According to r2SCAN, Mg2In2S5 in P-3m1 has a shear modulus of 17 GPa and a Young's modulus of 43 GPa.
At the r2SCAN level, CuIn3Se5 in P1 shows a density of 5.41 g/cm³, an energy above competing phases of 5 meV/atom and a cohesive energy of 3.27 eV/atom.
According to RPBE, Bi$_{2}$Tl$_{3}$Rb$_{3}$ (0 1 0) in Cmcm (remark: relaxed again to a c axis 6% longer than its try's) has an adsorption energy of H by RPBE of 0.34 eV.
At the r2SCAN level, HfPb$_{2}$F$_{8}$ in C2/m shows a bulk modulus of 47 GPa.
According to r2SCAN, Zn$_{6}$Mg$_{5}$ in Cmmm has a bulk modulus of 60 GPa.
According to DD-r²SCANH with spin-orbit coupling, In$_{2}$SeS$_{2}$ in I4$_{1}$md has an excess of the least direct gap over the band gap by DD-r2SCANH of 0.00 eV.
At the an optimally tuned hybrid (PBE-based, with a spin-orbit correction) level, Sn$_{2}$BeMgAs$_{4}$ in I$\bar{4}$ shows a calculated excess of the least direct gap over the band gap, by the optimally tuned hybrid of 0.00 eV.
At the r2SCAN level, Hf$_{3}$Ge (1 1 1) in P4$_{2}$/n shows a work function of 3.99 eV.
According to r2SCAN, calcium thiosilicate (Ca$_{2}$SiS$_{4}$) in Pnma has an electronic permittivity by r2SCAN of 4.08.
According to r2SCAN, TiReSi in P-62m has a formation energy of -0.79 eV per atom.
At the r2SCAN level, Zr3BeO in Cmcm shows a formation energy of -1.27 eV per atom.
According to r²SCAN+rVV10, ordered In$_{0.875}$Ga$_{0.125}$As (1 1 0) in F$\bar{4}$3m has a semilocal electron affinity of 4.81 eV and a semilocal ionisation energy of 5.07 eV.
According to HSE06, CdK$_{4}$As$_{2}$ in R$\bar{3}$m has a calculated band gap of 1.24 eV.
At the r2SCAN level, TaAlN$_{2}$ in P6$_{3}$/mmc shows a shear modulus of 252 GPa and a Young's modulus of 598 GPa.
At the r2SCAN level, AlPd$_{6}$Nb in P4/mmm shows a volume of 14.9 Å³ per atom.
At the r2SCAN level, AlCo$_{4}$Fe in C2/m shows a volume of 11.4 Å³ per atom.